DFT results

Crystal & Space group & Case & Theory & Remark & Result \\
\hline
free-standing brookite TiO2(001) slab with 6 cation layers & - & NH3 adsorbed on both surfaces at 2 per 50 Å² each, indexed to lattice parameters 9.2, 5.4 and 5.1 Å & r2SCAN+rVV10 & not checked against measurements & average surface M–O_3c bond length 1.97 Å; Bader partial charge averaged over surface oxygen atoms bridging 3 cations -1.18 e; ⟨M–OH⟩ bond length for surface OH on 1 metal center 1.84 Å; average Bader charge of surface OH bonded to 1 cation -0.58 e \\
oxygen vacancy in amorphous In–Ga–O (In:Ga = 3:1) & - & number of atoms: 180, sample index: 1 & HSE06 (relaxed in HSE06) + transition-state theory with r2SCAN prefactors & a learned potential made the glass; not checked against measurements & Arrhenius activation energy of the defect diffusivity (q = +2, 100–400 °C) 1.32 eV; lg(D0 / cm² s⁻¹), charge state +2, Arrhenius fit over 100–400 °C -2.0 \\
amorphous HfO2 layer between (110)-oriented tungsten electrodes with an additional 6.2 oxygen atoms per square nanometre & - & W atom (bonded to 2 O at 2.14 to 2.23 Å and 6 W at 2.60 to 3.35 Å; in the electrode's outer plane) in a stack & LAK ΔSCF on r2SCAN geometries & atoms' shifts narrowly missed their lab check; one small model of the interface; the stack has a lower, rebuilt form & W 4f7/2 BE (vs. EF, calibrated to one measured line) 31.50 eV; XPS binding-energy shift of W 4f referenced to the average line in the electrode's interior 0.35 eV \\
a-In-Ga-O (cation ratio In:Ga = 1:1) & - & In atom (bonded to 5 O at 2.07 to 2.32 Å), undefected host, quenched structure no. 1 & DFT-r2SCAN & such values missed their lab check, which had only other elements; a learned potential made the glass & QCC C_Q for In-115 357 MHz; quadrupole asymmetry parameter η 0.83 \\
reaction Al(N(CH3)2)(CH3)2* → Al(N(CH3)2)(CH3)* + CH3* on Mo(111) & - & - & rev-vdW-DF2 & this method missed its lab check; the saddle has no imaginary mode on a rigid slab & barrier height from the adsorbed reactant to the transition state 0.46 eV; apparent activation energy relative to the gas-phase reactant -3.10 eV \\
vapor-phase abstraction reaction of SiHCl3 with chlorine atoms producing SiCl3 and HCl & - & - & transition-state theory with Eckart tunneling on ωB97M-V//ωB97X-D3(BJ) & overstated, as the saddle lies below the reactants & log10 of the per-collision reaction probability at 100 °C in the high-pressure limit -1.7; log10 of the per-collision reaction probability at 200 °C in the high-pressure limit -1.8; log10 of the per-collision reaction probability at 300 °C in the high-pressure limit -1.8; log10 of the per-collision reaction probability at 400 °C in the high-pressure limit -1.9 \\
Si3W5 & #140 & off-center Cl on the W site, Wyckoff position 16k, occupied by W & r2SCAN + defect scattering theory & not checked against measurements; spin-orbit coupling would change it & orientationally averaged specific residual resistivity (dilute limit) 54.0 μΩ cm per at.%; a-axis residual resistivity per atomic percent in the dilute limit 50.9 μΩ cm per at.%; Δρ0,c per at.% in the dilute limit 60.3 μΩ cm per at.% \\
clean (111) surface of copper & - & reaction Hf(NEtMe)4 → Hf(NEtMe)3* + NEtMe* (Hf(NEtMe)4 = tetrakis(ethylmethylamido)hafnium) at a full inhibitor layer of acetylacetone (enol) (bound by Hacac → C5H7O2* + ½ H2; 2.7 per nm²), surface cell area 1.48 nm², p = 10 Pa & transition-state theory on rev-vdW-DF2//r2SCAN+rVV10 & not checked against measurements; a product has no bond to the surface, and might desorb; from a constrained structure, not a true saddle; includes a rearrangement of the surface; the inhibitors move aside, over an unknown barrier; the top may be a constrained point on the way into the layer; with estimated vibrations & log10 of the net turnover frequency in s⁻¹ at 150 °C, neglecting competing reactions -5.0; log10 of the net turnover frequency in s⁻¹ at 250 °C, neglecting competing reactions -4.9; log10 of the net turnover frequency in s⁻¹ at 350 °C, neglecting competing reactions -4.9 \\
β-Si3N4(0001) slab with 6.0 NH2 and 6.0 NH surface sites per nm² & - & reaction N-H* + SiH3(NiPr2) → N-SiH2(NiPr2)* + H2 (first ligand exchange), simulation cell of area 1.50 nm² & transition-state theory on rev-vdW-DF2//r2SCAN+rVV10 & r2SCAN+rVV10 missed its lab check on barriers; a higher saddle may lie on the way & log10(k/s⁻¹) from the adsorbed state at 100 °C -5.4; log10(k/s⁻¹) from the adsorbed state at 200 °C -1.7; log10(k/s⁻¹) from the adsorbed state at 300 °C 0.7; log10(k/s⁻¹) from the adsorbed state at 400 °C 2.4 \\
amorphous InGaZnO4 & - & Ga atom (with a share of the trapped electrons; neighbours O at 1.90, 1.91, 1.92 and 2.32 Å; nearest metal Ga at 2.71 Å; 1.67 Å from the defect) at an O vacancy (charge 0; the missing O was bonded to 1 In, 2 Ga and 1 Zn; nearest metals Ga at 1.5 Å, Ga at 1.7 Å, Zn at 2.2 Å, In at 2.4 Å and Ga at 3.5 Å) & DFT-r2SCAN & a learned potential made the glass & defect-induced increase in the s-electron population of the atom's sphere 0.06 \\
Al5Ba5Sn & #187 & at the r2SCAN equilibrium geometry & DFT-PBEsol & - & ballistic conductance per unit area across the (0001) plane 0.174 ×10¹⁵ S/m²; ballistic conductance per unit area across the (10-10) plane 0.157 ×10¹⁵ S/m²; ballistic conductance per unit area across the (11-20) plane 0.164 ×10¹⁵ S/m²; ballistic conductance per unit area across the (10-11) plane 0.175 ×10¹⁵ S/m² \\
gas-phase reaction Ge(CH2tBu)Cl3 → GeCl3 + CH2tBu & - & - & ωB97M(2)//PBE0-D3(BJ) & - & bond dissociation enthalpy at 298 K 331.3 kJ/mol \\
Au_3 on clean Ti-terminated TiN(111) & - & lowest-lying isomer found, unreacted with the support & DFT-PBEsol & the same calculation in r2SCAN+rVV10 missed its lab check; the program warned about an electronic state; the slab's magnetism may be an artefact & energy gain per atom on clustering of isolated adatoms (positive if clustering is favorable) 0.07 eV; detachment energy of one atom to an isolated adatom 0.13 eV \\
hydrogen-terminated Ge(001)-2×1 surface & - & neutral Sb atom on Ge's site, surface supercell of 1.28 nm² & RPBE//r2SCAN+rVV10 & r2SCAN+rVV10 missed its lab check & segregation energy from the ninth to the top atomic layer, negative if favourable 0.11 eV; E_seg(9→2), negative = favourable -0.13 eV; E(layer 3, between dimer rows) − E(layer 9) -0.11 eV; E_seg(9→3), site below a dimer row, negative = favourable -0.10 eV; layer-9-to-layer-4 segregation energy, inter-row position, negative values favour segregation -0.14 eV; segregation energy from layer 9 to layer 4 (beneath a dimer row), negative if favorable -0.02 eV \\
otherwise clean GaN(10-10) & - & reaction H* + H* → H2(g) (recombinative desorption) at two top atoms that surface each other across a trough (Ga-H and N-H), 1.32 nm² cell & transition-state theory on rev-vdW-DF2//r2SCAN+rVV10 & r2SCAN+rVV10 missed its lab check on barriers & decadic logarithm of the kinetic constant for passing over the barrier, k in s⁻¹, at 700 °C 6.7; decadic logarithm of the kinetic constant for passing over the barrier, k in s⁻¹, at 900 °C 7.8; decadic logarithm of the kinetic constant for passing over the barrier, k in s⁻¹, at 1100 °C 8.6 \\
gaseous WO(NMe2)2 & - & name: bis(dimethylamido)oxotungsten & ωB97M-V//ωB97X-D3(BJ) & - & GS spin multiplicity 1 \\
dissociative electron capture by gaseous SnFI2 to give SnFI⁻ and atomic iodine & - & - & B2GP-PLYP-D3(BJ)//ωB97X-D3(BJ) & not checked against measurements & thermochemical threshold Eth(0 K) -0.67 eV \\
In-Ga-Zn oxide (amorphous, 10:1:1 metal atomic ratio) & - & O atom (bonded to 4 In; 3.27 Å from the defect) at an O vacancy holding one H (charge +1; as H on metal; the missing O was bonded to 3 In; nearest metals In at 2.1 Å, In at 2.2 Å, In at 2.3 Å, In at 3.5 Å and In at 3.8 Å) & LAK on r2SCAN geometries & such values missed their lab check; a learned potential made the glass & ¹⁷O quadrupolar coupling constant C_Q 3.01 MHz \\
clean Al(111) surface after uptake of 3.6 F atoms/nm² & - & reaction F(g) → F(surface), cell area 0.83 nm² & rev-vdW-DF2//r2SCAN+rVV10 & r2SCAN+rVV10 missed its lab check; a rebuilt layer, which a real surface needn't reach & mean energy of reaction for building up this coverage from zero -5.41 eV \\
interstitial O at the coincidence interface of tetragonal MoSi2(110) with TiN(001) & - & areal solute density 1/1.06 nm⁻², commensurate 6:12 surface cells, θ = 1.7°, ε(TiN) = 2.7%, -3.8% & RPBE & the same calculation in r2SCAN missed its lab check; an idealized interface, with no sites tried inside the TiN & Rice-Wang change in work of separation per solute atom, solute on the MoSi2 fracture surface (negative if embrittling) -1.33 eV \\
the gas-phase protolysis IrF6 + CH3CH(CH3)OH → Ir(CH3CH(CH3)O)F5 + HF & - & - & transition-state theory with Eckart tunneling on PW6B95-D3(BJ)//ωB97X-D3(BJ) & the same calculation in ωB97M-V missed its lab check on rates; strong spin-orbit coupling is left out & decadic logarithm of the reaction rate constant in cm³ per molecule per second at 100 °C in the high-pressure limit -25.0; decadic logarithm of the reaction rate constant in cm³ per molecule per second at 200 °C in the high-pressure limit -22.5; decadic logarithm of the reaction rate constant in cm³ per molecule per second at 300 °C in the high-pressure limit -20.8; decadic logarithm of the reaction rate constant in cm³ per molecule per second at 400 °C in the high-pressure limit -19.6 \\
Cl⁻ production by DEA to gas-phase PCl2(SH) with PCl(SH) as the neutral fragment & - & - & ωB97M-V//ωB97X-D3(BJ) & not checked against measurements & thermochemical threshold Eth(0 K) -0.29 eV \\
cleavage of the FeBr(CO)–CO bond in gas-phase FeBr(CO)2 & - & - & r2SCAN-D4//ωB97X-D3(BJ) & not checked against measurements; a ground state's spin is unsure & bond strength (BDE, 0 K) 1.07 eV \\
Ge & - & interstitial Ti atom, total magnetization (μB): 2 for q = +2, 3 for q = +1 & DFT-HSE06 & - & trap level Et − Ev (2+/+) 0.14 eV; trap depth Ec − Et (2+/+) 0.65 eV \\
CaCdPd & #62 & r2SCAN-relaxed structure, b < a < c & HSE06 + Boltzmann transport with a constant mean free path & the same calculation in r2SCAN missed its lab check; a component's sign depends on the scattering that is assumed & ordinary Hall coefficient for B ∥ a and ωcτ ≪ 1 at 295 K (RH < 0 for electrons) -0.847 ×10⁻¹⁰ m³/C; ordinary Hall coefficient R0 at 295 K in a weak field parallel to b (negative for electron-like carriers) -2.50 ×10⁻¹⁰ m³/C; 295 K low-field ordinary Hall coefficient (B along c, electrons negative, holes positive) -1.56 ×10⁻¹⁰ m³/C; low-field ordinary Hall constant at 295 K, averaged over field directions (positive if hole-like) -1.63 ×10⁻¹⁰ m³/C \\
gas-phase reaction [LuMe3]2 → 2 LuMe3 & - & - & a collision-limit estimate on ωB97M-V//PBE0-D3(BJ) & not checked against measurements & upper limit of log10 k∞ (k∞ in s⁻¹) at 200 °C -5.7; upper limit of log10 k∞ (k∞ in s⁻¹) at 300 °C -1.4; upper limit of log10 k∞ (k∞ in s⁻¹) at 400 °C 1.6 \\
rhombohedral AlF3 & - & Y incorporated on the Al sublattice & r2SCAN with HSE06 band edges + a polaron self-interaction correction & less sure for a partly filled d or f shell; the host's gap may be too narrow & trap level Et − Ev (+/0) 1.92 eV; trap depth Ec − Et (+/0) 8.60 eV \\
(Mg, Ta)-codoped w-AlN with Mg on 16.7% and Ta on 8.33% of cation sites & - & zero external stress, random alloy modelled by one Al36Mg8Ta4N48 SQS, no domain walls & DFT-HSE06 & the same calculation in r2SCAN+rVV10 missed its lab check & piezoelectric strain constant d33 9.1 pm/V; piezoelectric strain constant d31 -3.4 pm/V; piezoelectric strain constant d15 -2.6 pm/V; effective piezoelectric coefficient d33,f of a clamped film along c 6.42 pm/V \\
dissociative electron capture by gaseous MoHCl4 to give MoHCl3⁻ and atomic chlorine & - & - & CCSD(T)//ωB97X-D3(BJ) & not checked against measurements; a large triples correction & thermochemical threshold Eth(0 K) -0.21 eV \\
the reaction Ru(C2H5)Cp(CO)2* → RuCp(CO)2* + C2H5* on Ru(0001) precovered with 3.8 NH per nm² & - & 1.59 nm² cell & RPBE//rev-vdW-DF2 & the reactant is unbound in this method, so this means little & barrier height from the adsorbed reactant to the transition state 0.77 eV \\
adatom of carbon on the NiSi2(111) surface terminated by silicon atoms & - & carbon coverage of 2.0 nm⁻², most stable position & rev-vdW-DF2 & - & vertical offset of C above the highest atoms of the clean substrate 0.90 Å; minimum C–Si interatomic distance 1.96 Å; minimum C–Ni interatomic distance 2.05 Å; net Bader charge of C -1.86 e \\
ZrO2 with the monoclinic P21/c structure and 6.25% cationic substitution by Ce & - & film constrained in plane to the (001) net of the polar phase, biaxially strained by 0%, own lowest-energy orientation, alloy modeled by one Zr30Ce2O64 SQS & HSE06 on r2SCAN+rVV10 geometries & not checked against measurements & theoretical bandgap energy (counting any defect levels) 4.17 eV \\